First-principles data

Q: What does MACE-MPA-0 (machine-learned potential) give for B6N5P (Cm, No. 8) (remark: without LO-TO splitting)?
A: The top optical phonon is 956 cm⁻¹.